Computed values

According to r2SCAN+D3(BJ), ScClIBr (space group C2) has a hole effective mass mh* harmonically averaged over directions of 1.079 mₑ, a highest Γ-point phonon frequency of the simulation cell of 316.5 cm^-1 and an energy of mixing ΔE_mix (reference states: ScClI2 and ScClBr2, both in space group C2/m) of 4.098 meV/atom. According to TASK, MgNa2SiTe4 (space group I-42m) has a hole effective mass mh* harmonically averaged over directions of 0.697 mₑ. At the WC level, InGa3S6 (space group R3) shows a hole effective mass mh* harmonically averaged over directions of 0.583 mₑ. According to DFT-PBEsol, Li4Sn2Se3STe2 (space group P1) has a hole effective mass mh* harmonically averaged over directions of 0.582 mₑ, a shear modulus (VRH average) of 10.07 GPa, an E_VRH of 26.75 GPa, a Poisson's ratio from the Hill-averaged bulk and shear moduli of 0.329 and a longitudinal acoustic velocity (polycrystalline average) of 3.098 km/s. At the DFT-r2SCAN level, Ca4Po3Te (space group Pm-3m) shows a hole effective mass mh* harmonically averaged over directions of 0.283 mₑ, a highest Γ-point phonon frequency of the simulation cell of 157.8 cm^-1 and an energy of mixing ΔE_mix (reference states: CaPo and CaTe, both in space group Fm-3m) of 4.108 meV/atom. At the DFT-PBEsol level, AlB2PAs2 (space group Imm2) shows a hole effective mass mh* harmonically averaged over directions of 0.259 mₑ, a shear modulus (VRH average) of 82.22 GPa, an E_VRH of 199.6 GPa, a Poisson's ratio from the Hill-averaged bulk and shear moduli of 0.214 and a hardness (Vickers, empirical estimate) of 12.41 GPa. According to MS1, Mg4STe3 (space group P3m1) has a hole effective mass mh* harmonically averaged over directions of 0.583 mₑ. According to r2SCAN+D3(BJ), lithium phosphate (space group P-3m1) (remark: doubtful) has a hole effective mass mh* harmonically averaged over directions of 3.242 mₑ. According to DFT (LDA), Li4AgNBr2 (space group R-3m) has a hole effective mass mh* harmonically averaged over directions of 0.742 mₑ. At the r2SCAN+D4 level, Al2S2Se (space group I41md) shows a hole effective mass mh* harmonically averaged over directions of 1.900 mₑ. At the DFT-PBEsol level, ZnHgMg4O6 (space group C2/m) (remark: doubtful) shows a hole effective mass mh* harmonically averaged over directions of 1.906 mₑ. At the DFT-HSE06 level, SnCaSr (space group F-43m) (remark: doubtful) shows a hole effective mass mh* harmonically averaged over directions of 1.360 mₑ. At the DFT-PBEsol level, Lu4O4HF3 (space group Pm) (remark: doubtful) shows a hole effective mass mh* harmonically averaged over directions of 2.364 mₑ. At the WC level, AlInSc2N4 (space group R3m) shows a hole effective mass mh* harmonically averaged over directions of 0.548 mₑ. At the MGGAC level, Sc3In3BN7 (space group R3m) (remark: doubtful) shows a hole effective mass mh* harmonically averaged over directions of 1.625 mₑ. At the BEEF-vdW level, Pd3Nb2O8 (space group P-1) (remark: doubtful) shows a hole effective mass mh* harmonically averaged over directions of 1.689 mₑ. At the DFT-PBEsol level, In2CdSiO6 (space group R3) (remark: doubtful) shows a hole effective mass mh* harmonically averaged over directions of 2.099 mₑ. According to DFT-r2SCAN, Lu2KF7 (space group Cmmm) (remark: doubtful) has a hole effective mass mh* harmonically averaged over directions of 4.432 mₑ. At the TM level, YScAl2N4 (space group P4mm) (remark: doubtful: the gap is so narrow that the bands may be inverted) shows a hole effective mass mh* harmonically averaged over directions of 0.362 mₑ. According to DFT-r2SCAN, Mg5S4Se (space group I4/mmm) has a hole effective mass mh* harmonically averaged over directions of 0.507 mₑ, a shear modulus (VRH average) of 55.27 GPa, an E_VRH of 133.9 GPa, a second-order elastic constant C11 of 152.8 GPa and a second-order elastic constant C12 of 36.61 GPa. According to DFT-r2SCAN, Mg4KP3 (space group R-3m) has a hole effective mass mh* harmonically averaged over directions of 0.475 mₑ. At the r2SCAN+D4 level, Ga5P2As2Sb (space group Imm2) shows a hole effective mass mh* harmonically averaged over directions of 0.259 mₑ. At the DFT-r2SCAN level, AlGa2In2P5 (space group Imm2) shows a hole effective mass mh* harmonically averaged over directions of 0.252 mₑ, a highest Γ-point phonon frequency of the simulation cell of 428.2 cm^-1 and an energy of mixing ΔE_mix (reference states: Ga4AlP5 and In4AlP5, both in space group Imm2) of 10.83 meV/atom. According to EV93, Al2Ge2O7 (space group C2/m) (remark: doubtful) has a hole effective mass mh* harmonically averaged over directions of 1.883 mₑ. According to PBEsol+U, TiBa2OS3 (space group Immm) has a hole effective mass mh* harmonically averaged over directions of 0.587 mₑ, a shear modulus (VRH average) of 35.18 GPa, an E_VRH of 91.08 GPa, a Poisson's ratio from the Hill-averaged bulk and shear moduli of 0.295 and a longitudinal acoustic velocity (polycrystalline average) of 5.074 km/s. At the DFT-HSE06 level, AlHg2CuS4 (space group I-42m) (remark: doubtful) shows a hole effective mass mh* harmonically averaged over directions of 0.454 mₑ. At the optPBE-vdW level, HfCaSe3 (space group P-1) (remark: doubtful) shows a hole effective mass mh* harmonically averaged over directions of 0.365 mₑ. According to DFT-PBEsol, CdSc4P4S (space group R3m) has a hole effective mass mh* harmonically averaged over directions of 2.304 mₑ, a shear modulus (VRH average) of 8.84 GPa, an E_VRH of 25.37 GPa, a second-order elastic constant C11 of 79.63 GPa and a second-order elastic constant C12 of 58.18 GPa. At the DFT-r2SCAN level, BiY2SbTe6 (space group Pm) shows a hole effective mass mh* harmonically averaged over directions of 0.405 mₑ. According to DFT-PBEsol, Mg6S5Se (space group C2/m) has a hole effective mass mh* harmonically averaged over directions of 0.464 mₑ, a shear modulus (VRH average) of 52.61 GPa, an E_VRH of 128.1 GPa, a Poisson's ratio from the Hill-averaged bulk and shear moduli of 0.217 and a longitudinal acoustic velocity (polycrystalline average) of 6.986 km/s. According to DFT-r2SCAN, SbGa3Se4TeS (space group Cm) (remark: doubtful) has a hole effective mass mh* harmonically averaged over directions of 1.171 mₑ. According to DFT-r2SCAN, Sr2CN2ClBr (space group Cm) (remark: doubtful) has a hole effective mass mh* harmonically averaged over directions of 1.958 mₑ.